Relaxed structures from a DFT study of the step Cl* + H* → HCl (earlier: HCl dissociates at a bond to H) on bare Ir(111)

They can include metastable forms, forms that only their symmetry keeps from distorting, and reference structures, such as a clean host or a free molecule. Many lattices were held, and may come from another functional. Learned potentials proposed many of the starting structures, and made any amorphous part.

A slab (1 Cl, 1 H and 64 Ir atoms), relaxed in r2SCAN+rVV10 with the first 32 atoms held:
66
Lattice="10.8437 0 0 -5.4218 9.3909 0 0 0 18" pbc="T T F"
Ir 0 1.565 4.75
Ir 2.711 1.565 4.75
Ir 5.422 1.565 4.75
Ir 8.133 1.565 4.75
Ir -1.356 3.913 4.75
Ir 1.356 3.913 4.75
Ir 4.066 3.913 4.75
Ir 6.777 3.913 4.75
Ir -2.711 6.261 4.75
Ir 0 6.261 4.75
Ir 2.711 6.261 4.75
Ir 5.422 6.261 4.75
Ir -4.066 8.608 4.75
Ir -1.356 8.608 4.75
Ir 1.356 8.608 4.75
Ir 4.066 8.608 4.75
Ir 1.356 0.783 6.964
Ir 4.066 0.783 6.964
Ir 6.777 0.783 6.964
Ir 9.488 0.783 6.964
Ir 0 3.13 6.964
Ir 2.711 3.13 6.964
Ir 5.422 3.13 6.964
Ir 8.133 3.13 6.964
Ir -1.356 5.478 6.964
Ir 1.356 5.478 6.964
Ir 4.066 5.478 6.964
Ir 6.777 5.478 6.964
Ir -2.711 7.826 6.964
Ir 0 7.826 6.964
Ir 2.711 7.826 6.964
Ir 5.422 7.826 6.964
Ir 0.008 0.001 9.159
Ir 2.713 0.002 9.16
Ir -1.324 2.333 9.187
Ir 4.048 2.334 9.186
Ir 6.783 2.345 9.152
Ir 1.36 2.354 9.175
Ir -2.699 4.688 9.157
Ir 0.01 4.692 9.162
Ir 2.709 4.688 9.164
Ir 5.421 4.689 9.154
Ir -1.346 7.037 9.161
Ir 1.362 7.035 9.154
Ir 4.068 7.037 9.158
Ir -4.06 7.063 9.185
Ir 0.004 9.387 9.155
Ir 2.715 9.386 9.152
Ir 5.442 1.564 11.34
Ir 8.119 1.562 11.339
Ir -1.372 3.92 11.34
Ir 4.088 3.919 11.339
Ir 6.777 3.912 11.338
Ir -2.704 6.244 11.342
Ir 5.421 6.248 11.339
Ir 0 6.268 11.339
Ir 2.719 6.265 11.338
Ir -1.317 8.588 11.335
Ir 1.361 8.609 11.34
Ir 4.038 8.588 11.336
Ir -0.046 1.583 11.37
Ir 2.762 1.58 11.368
Ir 1.359 3.943 11.418
Ir -4.061 8.553 11.369
H 1.35 3.955 13.009
Cl 1.362 0.751 13.256

A slab (1 Cl, 1 H and 64 Ir atoms), relaxed in rev-vdW-DF2 with the first 32 atoms held:
66
Lattice="10.8437 0 0 -5.4218 9.3909 0 0 0 18" pbc="T T F"
Ir 0 1.565 4.75
Ir 2.711 1.565 4.75
Ir 5.422 1.565 4.75
Ir 8.133 1.565 4.75
Ir -1.356 3.913 4.75
Ir 1.356 3.913 4.75
Ir 4.066 3.913 4.75
Ir 6.777 3.913 4.75
Ir -2.711 6.261 4.75
Ir 0 6.261 4.75
Ir 2.711 6.261 4.75
Ir 5.422 6.261 4.75
Ir -4.066 8.608 4.75
Ir -1.356 8.608 4.75
Ir 1.356 8.608 4.75
Ir 4.066 8.608 4.75
Ir 1.356 0.783 6.964
Ir 4.066 0.783 6.964
Ir 6.777 0.783 6.964
Ir 9.488 0.783 6.964
Ir 0 3.13 6.964
Ir 2.711 3.13 6.964
Ir 5.422 3.13 6.964
Ir 8.133 3.13 6.964
Ir -1.356 5.478 6.964
Ir 1.356 5.478 6.964
Ir 4.066 5.478 6.964
Ir 6.777 5.478 6.964
Ir -2.711 7.826 6.964
Ir 0 7.826 6.964
Ir 2.711 7.826 6.964
Ir 5.422 7.826 6.964
Ir 0.006 0.001 9.174
Ir 2.712 0.002 9.175
Ir -1.328 2.335 9.201
Ir 4.049 2.336 9.199
Ir 6.782 2.346 9.166
Ir 1.359 2.355 9.188
Ir -2.701 4.689 9.171
Ir 0.009 4.693 9.176
Ir 2.709 4.69 9.178
Ir 5.421 4.691 9.168
Ir -1.347 7.038 9.175
Ir 1.361 7.036 9.17
Ir 4.067 7.037 9.172
Ir -4.061 7.061 9.199
Ir 0.003 9.388 9.169
Ir 2.714 9.387 9.166
Ir -0.046 1.583 11.393
Ir 2.76 1.58 11.392
Ir 5.441 1.565 11.37
Ir 8.119 1.563 11.368
Ir -1.372 3.921 11.369
Ir 1.36 3.941 11.44
Ir 4.087 3.919 11.368
Ir 6.776 3.913 11.367
Ir -2.705 6.244 11.371
Ir 5.42 6.249 11.368
Ir 0 6.268 11.37
Ir 2.717 6.266 11.367
Ir -4.062 8.556 11.391
Ir -1.322 8.59 11.363
Ir 1.36 8.609 11.369
Ir 4.04 8.59 11.365
H 1.342 3.961 13.046
Cl 1.36 0.752 13.298

A slab (1 Cl, 1 H and 64 Ir atoms), relaxed in PBEsol with the first 32 atoms held:
66
Lattice="10.8437 0 0 -5.4218 9.3909 0 0 0 18" pbc="T T F"
Ir 0 1.565 4.75
Ir 2.711 1.565 4.75
Ir 5.422 1.565 4.75
Ir 8.133 1.565 4.75
Ir -1.356 3.913 4.75
Ir 1.356 3.913 4.75
Ir 4.066 3.913 4.75
Ir 6.777 3.913 4.75
Ir -2.711 6.261 4.75
Ir 0 6.261 4.75
Ir 2.711 6.261 4.75
Ir 5.422 6.261 4.75
Ir -4.066 8.608 4.75
Ir -1.356 8.608 4.75
Ir 1.356 8.608 4.75
Ir 4.066 8.608 4.75
Ir 1.356 0.783 6.964
Ir 4.066 0.783 6.964
Ir 6.777 0.783 6.964
Ir 9.488 0.783 6.964
Ir 0 3.13 6.964
Ir 2.711 3.13 6.964
Ir 5.422 3.13 6.964
Ir 8.133 3.13 6.964
Ir -1.356 5.478 6.964
Ir 1.356 5.478 6.964
Ir 4.066 5.478 6.964
Ir 6.777 5.478 6.964
Ir -2.711 7.826 6.964
Ir 0 7.826 6.964
Ir 2.711 7.826 6.964
Ir 5.422 7.826 6.964
Ir 0.008 0.002 9.147
Ir 2.712 0.003 9.149
Ir 6.782 2.345 9.138
Ir -2.7 4.689 9.142
Ir 0.009 4.692 9.148
Ir 2.709 4.689 9.15
Ir 5.421 4.69 9.14
Ir -1.347 7.038 9.146
Ir 1.361 7.036 9.141
Ir 4.067 7.037 9.143
Ir 0.003 9.388 9.141
Ir 2.715 9.387 9.138
Ir -1.327 2.334 9.169
Ir 4.048 2.336 9.169
Ir 1.359 2.354 9.16
Ir -4.061 7.063 9.167
Ir -0.048 1.583 11.344
Ir 2.763 1.58 11.342
Ir 5.441 1.565 11.314
Ir 8.119 1.563 11.312
Ir -1.373 3.92 11.314
Ir 4.089 3.919 11.313
Ir 6.777 3.913 11.311
Ir -2.704 6.244 11.314
Ir 5.42 6.249 11.312
Ir -0.001 6.269 11.315
Ir 2.719 6.266 11.313
Ir -4.061 8.553 11.342
Ir -1.318 8.588 11.309
Ir 1.36 8.609 11.314
Ir 4.037 8.588 11.31
Ir 1.359 3.944 11.375
H 1.346 3.972 12.974
Cl 1.36 0.761 13.183
